Computed values

## Mg4ScSe5 (001) (No. 139), film 13.7 angstroms in thickness
HSE06 results
work function: 2.7 eV

## BeZn3S4 (I-42m), B substituting for Zn (site 1 of 2), 1 in 15
HSE06 results
remark: doubtful: a missing or small moment may come from starting with too little spin, or none
calculated maximum gap around the Fermi energy: 3.833 eV
calculated HOMO-LUMO energy gap ΔEHL: 0.000 eV

## W5CrN6 (P3m1), neutral W-on-Cr antisite, 48-atom cell
r²SCAN results
electronic density of states near the Fermi level (within about 0.4 eV): 0.584 states/eV per atom
spin polarization near EF: 0.24 %
net μ_spin per cell: 6.289 μ_B
maximum local spin moment: 1.725 μ_B

## Ca2CuAl3 (10-10) (No. 194), film 9.7 angstroms in thickness
PBEsol results
electronic density of states near the Fermi level (within about 0.2 eV): 0.516 states/eV per atom

## zinc silicate phase II, Ti_{Si} defect, 1 in every 4 substituted
mTASK results
calculated maximum gap around the Fermi energy: 4.893 eV
calculated HOMO-LUMO energy gap ΔEHL: 4.893 eV
experiment: undoped Zn2SiO4 (willemite, R-3): band gap 5.4 eV

## YScAuAg (No. 99)
r²SCAN results
unit cell dimension a: 3.491 Å
c: 7.043 Å
density ρ: 8.484 g/cm^3
average nearest-neighbor distance ⟨dNN⟩: 2.971 Å
closest atom–atom distance: 2.907 Å

## YCuSe2 (No. 14), neutral V_{Cu} defect, pure-element reservoirs, 32-atom supercell
PET-OMAD-S (machine-learned potential) results
energy of formation: 0.1 eV

## AgSnCl3 (0001) (No. 148), film 12.0 angstroms in thickness
PET-OMat-S (machine-learned potential) results
E_surf: 0.0 J/m2

## In5GaSe3S3 (P3m1), Si substituting for Ga, 1 in 4
LDA results
remark: doubtful
net μ_spin per cell: 0.237 μ_B
maximum local spin moment: 0.062 μ_B

## perovskite rubidium copper trifluoride (No. 140)
PET-MAD-S 1.6 (machine-learned potential) results
incompressibility: 42 GPa

## Sr2Rh (Fm-3m), (111) surface, 8.3 Å film
HSE06 results
electronic density of states near the Fermi level (within about 0.2 eV): 0.845 states/eV per atom

## ZrCo4Pd (No. 216), Ni_{Co} defect, 1 in every 16 substituted
r²SCAN results
electronic density of states near the Fermi level (within about 0.4 eV): 0.937 states/eV per atom
spin polarization near EF: -61.32 %
net μ_spin per cell: 23.69 μ_B
maximum local spin moment: 1.835 μ_B

## Hf2Zr2C3O (No. 166), neutral V_{Hf} defect, supercell of 32 atoms
BEEF-vdW results
electronic density of states near the Fermi level (within about 0.4 eV): 0.183 states/eV per atom

## ordered Cs0.5Rb0.5MnBr3 (No. 187)
PBEsol results
remark: not the ground state; doubtful
direction-averaged hole mass mh (harmonic mean): 1.067 m_0

## MgCo5Ga4 (No. 123)
PBEsol results
enthalpy of formation: -0.3 eV per atom

## Sc3Pd2 (No. 148), neutral V_{Pd} defect, supercell of 30 atoms
HSE06 results
electronic density of states near the Fermi level (within about 0.4 eV): 0.793 states/eV per atom

## Hf3B2Bi (No. 194), neutral V_{Hf} defect (6-fold site), supercell of 36 atoms
r²SCAN results
average nearest-neighbor outward relaxation at the defect site: 0.040 Å
largest atomic shift in the host crystal: 0.056 Å

## Zr2ZnN (001) (No. 63), film 6.6 angstroms in thickness
PET-MAD-S 1.6 (machine-learned potential) results
E_surf: 1.8 J/m2

## Mn5ZnGa2 (100) (No. 139), film 5.6 angstroms in thickness
PBEsol results
remark: doubtful
work function: 4.5 eV

## CsInBiH (P3m1)
PBEsol results
softest optical mode frequency at q = 0 (negative if unstable): 53.26 1/cm

## CsTlCu2Cl4 (I222)
PET-OMAD-S+D3(BJ) (machine-learned potential) results
remark: doubtful: it relaxed to a cell whose proportions differ from the given one's by over 8%
enthalpy of formation: -1.0 eV per atom

## SrMg4Pd2 (No. 136), neutral V_{Pd} defect, supercell of 28 atoms
HSE06 results
electronic density of states near the Fermi level (within about 0.4 eV): 0.383 states/eV per atom

## keatite (silica), Ga_{Si} defect (site 1 of 2), 1 in every 12 substituted
HSE06 results
calculated maximum gap around the Fermi energy: 6.480 eV
net μ_spin per cell: 1 μ_B
maximum local spin moment: 0.157 μ_B
experiment: undoped SiO2 (quartz, P3121): band gap 9.0 eV (approximate)

## Nb2MoS5Se (No. 8)
r2SCAN+D3(BJ)-ATM results
enthalpy of formation: -1.1 eV per atom